Computed values

r2SCAN on HSE06 geometries run on Si-I, Ni–S complex (Ni_i–S_Si), charge +1, spin 1/2, about C1 symmetry, nucleus: Si with 4 Si at 2.34 to 2.35 Å, 5.23 Å from the atom with the most spin (remark: the isotropic part lacks core polarization) finished: ²⁹Si a_iso = -17.3 MHz, b(²⁹Si) (A∥ = a + 2b) = -1.41 MHz